First-principles data

| formula | functional | result |
|---|---|---|
| monoclinic SrSiO3 (10-1)/trigonal Ge2Sb2Te5 (0001) heterostructure | r²SCAN+rVV10 with HSE06 band edges | VBM of SrSiO3 relative to Ge2Sb2Te5 -3.48 eV; CBM of SrSiO3 relative to Ge2Sb2Te5 2.64 eV |
| cubic CdTe (110)/cubic Li2AgSb (110) heterostructure | r²SCAN+rVV10 with HSE06 band edges | VBM of CdTe relative to Li2AgSb -1.74 eV; CBM of CdTe relative to Li2AgSb -1.12 eV |